* amorphous InGaZnO4 of low density (4.75 g/cm³), O atom (bonded to 2 In, 1 Ga and 1 Zn; 3.56 Å from the defect) at interstitial H (charge -1; as a hydroxyl; nearest metals Zn at 2.4 Å, In at 2.7 Å, In at 2.8 Å, Zn at 2.9 Å and In at 2.9 Å): LAK on r2SCAN geometries (remark: such values missed their lab check; a learned potential made the glass; metals trap two of the electrons, and in HSE06 such forms are almost never as stable as charge +1; includes a lasting rearrangement of the glass) ¹⁷O quadrupole coupling C_Q (eQV_zz/h) 3.79 MHz